Computed values

Compound & Space group & Case & Functional & Remark & Result \\
\hline
amorphous oxide with a metal composition of In:Ga:Zn = 3:2:1 & - & In atom (with a share of the trapped electrons; neighbours O at 2.13, 2.20, 2.22, 2.28 and 2.59 Å; nearest metal In at 2.87 Å; 2.07 Å from the defect) at an O vacancy (charge 0; the missing O was bonded to 2 In and 2 Ga; nearest metals In at 2.1 Å, In at 2.1 Å, Ga at 2.1 Å, Ga at 2.4 Å and In at 3.5 Å) & r2SCAN & such values missed their lab check, which had only other elements; a learned potential made the glass & quadrupole coupling C_Q of ¹¹⁵In -230 MHz; field-gradient asymmetry η 0.73 \\
short-circuited metal-insulator-metal stack (metal: Pt(110), insulator: wurtzite Al$_{0.67}$Sc$_{0.33}$N(0001)) & - & 8 cation planes thick, ordered alloy with zigzag chains of the rarer cation, fcc Pt strained to fit the film, abrupt single-domain model, at the interface that the polarization points away from & r2SCAN+rVV10 & not checked against measurements; the electrode is strained by up to 6.5% & areal density of contacts from the film's Sc to the electrode's Pt 10.9 per nm²; shortest length of contacts from the film's Sc to the electrode's Pt 2.73 Å; mean length of contacts from the film's Sc to the electrode's Pt 3.13 Å \\
monoclinic HfO2 & P21/c & vacancy of Hf, charge -1, spin 1/2, about C1 symmetry, nucleus: O with 2 Hf at 1.91 to 1.96 Å, 2.55 Å from the atom with the most spin & HSE06 & the state is in doubt & principal ¹⁷O hyperfine value (smallest in size) -1.44 MHz; principal ¹⁷O hyperfine value (middle in size) -1.82 MHz; principal ¹⁷O hyperfine value (largest in size) -14.1 MHz; core-polarization part of the isotropic ¹⁷O hyperfine coupling 3.18 MHz \\
amorphous In-Zn oxide (In:Zn = 5:1) & - & In atom (neighbours O at 2.10, 2.15, 2.18 and 2.19 Å; nearest metal In at 3.15 Å; 2.02 Å from the defect) with the most spin in its sphere at an O vacancy (charge +1; the missing O was bonded to 3 In; nearest metals In at 2.0 Å, In at 2.0 Å, In at 2.3 Å, Zn at 3.4 Å and Zn at 3.5 Å) & HSE06 on r2SCAN geometries & a learned potential made the glass; it may ionize in a larger cell; this form is never the stable one in HSE06 & net s spin on the atom (in its PAW sphere) 0.108 electrons; net p spin on the atom (in its PAW sphere) 0.057 electrons; net d spin on the atom (in its PAW sphere) 0.004 electrons \\
transition state in the aqueous cleavage of the Ge-Si bond of Ge(SiH3)3-SiH3 (a cluster model of SiGe) by HF2⁻ & - & 3 further explicit waters, etchant at 1 mol/L, direct path with no adduct; at this point: Si-F forms, Ge-F forms, Ge-Si breaks and H transfer & ωB97M-V/SMD//B3LYP-D4 & - & Ge-Si Wiberg bond order (bond to the leaving group) 0.13; intrinsic atomic orbital charge on the central Ge 0.28 e; intrinsic atomic orbital charge on the leaving Si -0.04 e; Ge-F Wiberg bond order (forming bond) 0.47 \\
Ge$_{4}$Se$_{3}$S & P-1, No. 2 & Hf substitutional on Ge, ordered alloy, Wyckoff position 2i with 1 S and 2 Se neighbors at an average distance of 2.53 Å & r2SCAN+rVV10 & - & Bader charge of the Hf atom (defect charge +2) 2.07 e; Bader charge of the Hf atom (defect charge +1) 1.88 e \\
bare W(110) & - & reaction HfCp(NMe2)3 → C11H22HfN3* + H* (by C-H scission; HfCp(NMe2)3 = (cyclopentadienyl)tris(dimethylamido)hafnium) at a full inhibitor layer of ethanethiol (bound by EtSH → C2H5S* + ½ H2; 6.1 per nm²), less one molecule per cell,, 1.48 nm² cell, gas at 10 Pa & transition-state theory on optB88-vdW//r2SCAN+rVV10 & not checked against measurements; a product has no bond to the surface, and might desorb; with estimated vibrations & log10 of the reverse rate constant in s⁻¹ (250 °C) 8.5 \\
AB-type thermal ALD of CoSi on Co/Si-terminated CoSi(100) (A = Co(iPr-dad)2, B = SiH$_{3}$Cl) & - & doses: 10 Pa for 2 s then 100 Pa for 10 s, with 5 s purges, iPr-dad: 1,4-diisopropyl-1,4-diazabutadiene & a mean-field microkinetic model on rev-vdW-DF2 (worse than guessing on published processes) & this model missed its lab check; growth from the precursor alone may be false; the model has no sink for the precursor's carbon, so any that stays limits growth; no growth of CoSi, with solid SiC favoured; that may be false, as this functional puts deposition too far uphill & net Co growth per cycle (300 °C) 0.00 atoms/nm²; net Si growth per cycle (300 °C) 0.0087 atoms/nm²; net Co growth per cycle (400 °C) 0.00 atoms/nm²; net Si growth per cycle (400 °C) 0.00 atoms/nm² \\
reaction Ir(acac)3* → Ir(acac)2* + acac* on Ir(111) precovered with 1.9 acac per nm² & - & 1.61 nm² cell, acac: acetylacetonate & harmonic transition-state theory on r2SCAN+rVV10//rev-vdW-DF2 & the same calculation in rev-vdW-DF2 missed its lab check on clean surfaces' barriers; the barrier may be too high, as the path starts above the reactants' lowest state; DFT didn't follow the whole path; may be too fast, as any rise to the separated fragments isn't counted & log10 of the forward rate constant in s⁻¹ (200 °C) -6.9; log10 of the forward rate constant in s⁻¹ (300 °C) -4.1; log10 of the forward rate constant in s⁻¹ (400 °C) -2.1; log10 of the reaction probability per collision from the gas (300 °C, if the layer doesn't block it) -13.0 \\
TiO$_{2}$:Al,F (rutile, 1 Al_Ti + 1 F_O in 8 f.u.) & - & pseudomorphic (101) film on SnO$_{2}$, lowest-energy arrangement identified, space group P1, parent rutile axes, single-domain constant-strain response at 0 K & r2SCAN+rVV10 with PBEsol's Born charges and ε∞ & this method missed its lab check; for one orientation of the dopants; the cell is polar, so this may be a frozen ferroelectric's response; undoped rutile TiO2 comes out much too soft & mean static permittivity 77.7; static permittivity normal to the film 91.6; static permittivity along a 59.4; static permittivity along b 56.4; static permittivity along c 117 \\
surface-hydroxylated (0001) α-Al$_{2}$O$_{3}$ (areal density of bridging OH = 15.3 nm⁻²) & - & surface O atom (bonded to Al, and to Si of the adsorbate; 0.5 Å above the adsorbate-free surface's top heavy atom) beside intact adsorbed Si2Cl6, adsorption density 0.73 nm⁻² & r2SCAN on r2SCAN+rVV10 geometries & partly dissociated, with a bond stretched by over 18%; a bond of the surface opens & Bader charge of O (ground state) -1.61 e; Bader charge of O (with the core hole, counting its charge) -0.93 e \\
process MoO$_{2}$Cl(g) + e⁻ → MoO$_{2}$(g) + Cl⁺(g) + 2e⁻ & - & - & PBE0-D3(BJ)//ωB97X-D3(BJ) & not checked against measurements & thermochemical threshold energy at 0 K 17.50 eV \\